At the scalar-relativistic r²SCAN level, an isolated pair of neutral Tc and Bi atoms (lowest electronic state found, spin-unrestricted) shows an expectation value of S² (0.9 Å apart) of 0.00, an expectation value of S² (1 Å apart) of 2.01, an expectation value of S² (1.1 Å apart) of 2.01, an expectation value of S² (1.2 Å apart) of 2.01, an expectation value of S² (1.3 Å apart) of 0.00 and an expectation value of S² (1.4 Å apart) of 0.00.